Within ωB97M-V without VV10//ωB97X-D3(BJ), gaseous Ru(Me-amd)2 (name: bis(N,N'-dimethylacetamidinato)ruthenium) (remark: not checked against measurements) is found to have a mean static electronic polarisability of 25.7 Å3. Within ωB97M-V without VV10//ωB97X-D3(BJ), gaseous TeI (name: tellurium monoiodide) (remark: not checked against measurements) is found to have a mean static electronic polarisability of 11.3 Å3. Within ωB97M-V without VV10//ωB97X-D3(BJ), gaseous CrO2H2 (name: dihydridodioxochromium) (remark: not checked against measurements) is found to have a mean static electronic polarisability of 6.20 Å3. Within ωB97M-V without VV10//ωB97X-D3(BJ), gaseous Mo(iPrCp)2H2 (name: dihydridobis(isopropylcyclopentadienyl)molybdenum) (remark: not checked against measurements) is found to have a mean static electronic polarisability of 31.5 Å3. Within ωB97M-V without VV10//ωB97X-D3(BJ), gaseous Si(nPr)Cl3 (name: trichloro(propyl)silane) (remark: not checked against measurements) is found to have a mean static electronic polarisability of 15.2 Å3. gaseous InMe3 (name: trimethylindium (TMIn)) was studied in ωB97M-V without VV10//ωB97X-D3(BJ) (remark: not checked against measurements), where its mean static electronic polarisability equals 11.6 Å3. gaseous As(OEt) (name: ethoxoarsenic) was studied in ωB97M-V without VV10//ωB97X-D3(BJ) (remark: not checked against measurements), where its mean static electronic polarisability equals 9.43 Å3. Within ωB97M-V without VV10//ωB97X-D3(BJ), gaseous Zn(OSiH3) (name: (siloxo)zinc) (remark: not checked against measurements) is found to have a mean static electronic polarisability of 9.34 Å3. gaseous WHF5 (name: pentafluorohydridotungsten) was studied in ωB97M-V without VV10//ωB97X-D3(BJ) (remark: not checked against measurements), where its mean static electronic polarisability equals 6.85 Å3. gaseous SF4 (name: sulfur tetrafluoride) was studied in ωB97M-V without VV10//ωB97X-D3(BJ) (remark: not checked against measurements), where its mean static electronic polarisability equals 4.27 Å3. gaseous CoF(CO) (name: carbonylfluorocobalt) was studied in ωB97M-V without VV10//ωB97X-D3(BJ) (remark: not checked against measurements), where its mean static electronic polarisability equals 6.24 Å3. Within ωB97M-V without VV10//ωB97X-D3(BJ), gaseous AlCl(OH) (name: chloro(hydroxo)aluminium) (remark: not checked against measurements) is found to have a mean static electronic polarisability of 7.81 Å3. Within ωB97M-V without VV10//ωB97X-D3(BJ), gaseous SnF3(NH2) (name: amidotrifluorotin) (remark: not checked against measurements) is found to have a mean static electronic polarisability of 6.39 Å3. Within ωB97M-V without VV10//ωB97X-D3(BJ), gaseous Y(MeCp)3 (name: tris(methylcyclopentadienyl)yttrium) (remark: not checked against measurements) is found to have a mean static electronic polarisability of 33.3 Å3. Within ωB97M-V without VV10//ωB97X-D3(BJ), gaseous SnF2Cl2 (name: dichlorodifluorotin) (remark: not checked against measurements) is found to have a mean static electronic polarisability of 9.27 Å3. Within ωB97M-V without VV10//ωB97X-D3(BJ), gaseous TaCl4(NMe2) (name: tetrachloro(dimethylamido)tantalum) (remark: not checked against measurements) is found to have a mean static electronic polarisability of 20.3 Å3. Within ωB97M-V without VV10//ωB97X-D3(BJ), gaseous MgI2 (name: magnesium diiodide) (remark: not checked against measurements) is found to have a mean static electronic polarisability of 14.3 Å3. gaseous Pd(O2CH) (name: (formato)palladium) was studied in ωB97M-V without VV10//ωB97X-D3(BJ) (remark: not checked against measurements), where its mean static electronic polarisability equals 6.46 Å3. Within ωB97M-V without VV10//ωB97X-D3(BJ), gaseous PbS2 (name: lead disulfide) (remark: not checked against measurements) is found to have a mean static electronic polarisability of 13.4 Å3. gaseous BBr3(CO) (name: tribromo(carbonyl)boron) was studied in ωB97M-V without VV10//ωB97X-D3(BJ) (remark: not checked against measurements), where its mean static electronic polarisability equals 14.0 Å3. gaseous GaMe2(SiMe3) (name: dimethyl(trimethylsilyl)gallium) was studied in ωB97M-V without VV10//ωB97X-D3(BJ) (remark: not checked against measurements), where its mean static electronic polarisability equals 18.5 Å3. Within ωB97M-V without VV10//ωB97X-D3(BJ), gaseous AsMe2(SMe) (name: (methanethiolato)dimethylarsine) (remark: not checked against measurements) is found to have a mean static electronic polarisability of 14.3 Å3. Within ωB97M-V without VV10//ωB97X-D3(BJ), gaseous Sn(OMe) (name: methoxotin) (remark: not checked against measurements) is found to have a mean static electronic polarisability of 10.1 Å3. gaseous AsH(CF3) (name: hydrido(trifluoromethyl)arsenic) was studied in ωB97M-V without VV10//ωB97X-D3(BJ) (remark: not checked against measurements), where its mean static electronic polarisability equals 7.02 Å3.